Simulation summary

formula & symmetry & case & theory & remark & result \\
\hline
VNb₃ & Fm3̄m & (100) slab & r²SCAN & - & specific surface energy 2.42 J/m^2 \\
AlZr4N3 & P63/mmc & (10-10) surface & r²SCAN & on (10−10), with the saddle 0.53 eV below the gas & r2SCAN E_act for surface dissociation of H₂O (gas-phase initial state) 0.00 eV \\